Simulation summary

Mo (molybdenum) (Im-3m), He_i at the 71° mixed 1/2⟨111⟩ dislocation, dislocation with b = 1/2⟨111⟩ lying along ⟨111⟩ in the (110) slip plane, defect–image distance 8.1 Å along the line by DFT-PBEsol -> distance from He to its nearest atom (at the core) 1.79 Å, Löwdin charge of He (at the core) 0.17 e, distance of its best site from the core's centre 1.5 Å, excess Voronoi volume of its best site in the clean core 6.2 %
W (tungsten) (Im-3m), He interstitial at the 1/2⟨111⟩ screw dislocation, b = 1/2⟨111⟩, line direction ⟨111⟩, defect spacing of 8.2 Å along the line by DFT-PBEsol -> distance from He to its nearest atom (in the bulk) 1.88 Å, Löwdin charge of He (in the bulk) 0.25 e
Al (Fm-3m), interstitial He at the 1/2⟨110⟩ 60° dislocation, Burgers vector 1/2⟨110⟩, line along ⟨110⟩, glide plane (111), one defect per 8.5 Å of line by DFT-PBEsol -> distance from He to its nearest atom (at the core) 2.14 Å, Löwdin charge of He (at the core) 0.12 e, distance of its best site from the core's centre 2.0 Å, excess Voronoi volume of its best site in the clean core 5.5 %